Calculations on cristobalite-type BPO$_{4}$ with r2SCAN0 yield a computed electronic band gap of 10.82 eV.
With r2SCAN meta-GGA, we obtain for orthorhombic PdFe$_{6}$ [No. 47] a V/N of 12.4 Å^3/atom.
With r2SCAN with independent particles and HSE06's gap, at 589 nm, we obtain for Nb9O21(AsO4) [I-4] (gap: HSE06, wavelength: 589, thickness: 500) a refractive index n at 589 nm (below the direct band gap) of 2.25 and a birefringence at 589 nm (if below the direct band gap) of 0.020.
With r2SCAN meta-GGA, we obtain for LuOsPd [P1] a formation enthalpy of -0.60 eV atom⁻¹.